DFT results

Crystal  Case  Theory  Remark  Result
elementary step CH3CN* + * → CH2CN* + H* on Ni(111)  -  rev-vdW-DF2  not checked against measurements  ΔE of reaction with adsorbates at infinite separation 0.36 eV
TiN(111) fully covered by F atoms sitting where the next N layer would be  reaction F* + SiMe3(NMe2) → NMe2* + SiMe3F (SiMe3(NMe2) = (dimethylamino)trimethylsilane), lateral cell area: 0.93 nm²  RPBE//r2SCAN+rVV10  not checked against measurements  reaction energy to the fully separated products, referenced to the separated reactants 1.29 eV
otherwise clean Ge(001)-2×1, strained by +1.5% in its plane  reaction Cl* + H* → HCl(g) (recombinative desorption) at neighbouring atoms of two dimers in one row (Ge-Cl and Ge-H), 2.64 nm² cell  r2SCAN+rVV10  not checked against measurements  ΔE to the non-interacting products (reaction energy) 1.81 eV; ΔEr to the adsorbed product state, prior to desorption 1.42 eV; energy needed to release the adsorbed product into the gas phase 0.38 eV
reaction Hf(N(CH3)2)* → Hf(CH3NCH2)* + H* on Hf/N-terminated HfN(100)  -  optB88-vdW//rev-vdW-DF2  this method puts whole depositions too far uphill; the program warned about an electronic state  ΔE of reaction with adsorbates at infinite separation -0.21 eV
Mo(110) (clean surface)  reaction MoO2Cl2 → MoOCl2* + O* at a full inhibitor layer of hexafluoroacetylacetone (enol) (bound by Hhfac → C5HO2F6* + ½ H2; 2.6 per nm²), lateral cell area: 1.54 nm²  optB88-vdW//r2SCAN+rVV10  not checked against measurements; other bonds change too; the inhibitors move aside, over an unknown barrier  reaction energy from the separated reactants to the adsorbed products -1.70 eV
conversion of HCl* + O* to OH* + Cl* over IrSi(011) with Si termination (b the shortest axis, c the longest)  -  r2SCAN+rVV10//rev-vdW-DF2  not checked against measurements  ΔE of reaction with adsorbates at infinite separation -2.72 eV
the reaction CHCHCHCHCO* → CCHCHCHCO* + H* on Rh(111)  -  r2SCAN+rVV10//rev-vdW-DF2  not checked against measurements; the slab's lower magnetic state isn't used  ΔE of reaction with adsorbates at infinite separation -0.09 eV
Ge(001) 2×1 surface without co-adsorbates  reaction SiH2* → SiH* + H* (decomposition of an adsorbed fragment; the group's H moves to a surface Ge atom that is bonded to its site) bridging neighbouring atoms of two dimers in one row (Ge and Sn), 2.56 nm² slab cell  rev-vdW-DF2//r2SCAN+rVV10  not checked against measurements; the initial surface has a lower form; the surface rearranged as it relaxed  energy of reaction to the product, lowest-energy site found -0.12 eV
surface reaction COH_ads → OH_ads + C_ads over Cu(111)  -  rev-vdW-DF2  not checked against measurements  ΔE of reaction with adsorbates at infinite separation 0.98 eV
OH-terminated amorphous HfO2 (6.7 OH nm⁻²)  reaction Ru(dmpd)2 → Ru(dmpd)* + dmpd* (Ru(dmpd)2 = bis(2,4-dimethylpentadienyl)ruthenium), lateral cell area: 1.19 nm²  ωB97M-V//r2SCAN+rVV10  not checked against measurements; one patch of a glass that a learned potential made; other bonds change too  reaction energy from the separated reactants to the adsorbed products 0.98 eV
elementary step CCN* → C2* + N* at the Ni/Si-terminated (111) surface of NiSi  -  RPBE//rev-vdW-DF2  not checked against measurements  ΔE of reaction with adsorbates at infinite separation 0.23 eV
OH-terminated amorphous Al2O3 (7.2 OH nm⁻²)  reaction [C4H9O3P]H* + MoOCl4 → [C4H9O3P]MoOCl3* + HCl at a full inhibitor layer of butylphosphonic acid (bound by BuPO3H2 + OH* → PC4H10O3* + H2O; 5.4 per nm²), lateral cell area: 1.11 nm²  HSE06-D3(BJ)//r2SCAN+rVV10  not checked against measurements; a chelated product may be lower; one patch of a glass that a learned potential made; other bonds change too; the reference layer relaxed to a lower form; the slab has a lower form  reaction energy to the fully separated products, referenced to the separated reactants 1.00 eV